Calculated properties

crystal & space group & case & method & remark & result \\
\hline
PdGa$_{2}$ & No. 225 & - & LAK & - & DOS near E$_{F}$ (about ±0.2 eV) 0.369 states/eV per atom; average Fermi velocity 11.29 10⁵ m/s \\
Ti3GaC & Cmcm & -2.4% uniaxial strain along [001], other dimensions held & r²SCAN & without LO-TO splitting & highest-frequency Γ mode without LO–TO splitting 656 cm⁻¹ \\